Calculated properties

Cs2AuCuTeSe (P1)
functional: DFT-PBEsol
remark: doubtful: it relaxed to a cell whose proportions differ from the given one's by over 8%
atomic volume: 39.4 Å³ per atom

trigonal Ca3Bi2Sb (P-31m, #162), neutral antisite Ca on the Sb sublattice (Ca_Sb), 36-atom cell
functional: DFT-r2SCAN
calculated HOMO-LUMO energy gap ΔEHL: 0.000 eV

tetragonal ErAgTe2 (P-42_1m, #113)
functional: DFT-HSE06
total magnetic moment per atom: 0.75 μB per atom

Heusler-type trimanganese silicide, Zn-on-Mn substitution (Zn_Mn) (next to 8 Mn), 1 in 24
functional: PBEsol+DMFT
largest screened d-shell local moment in the paramagnetic phase: 2.397 μB
largest instantaneous d-electron local moment: 2.821 μB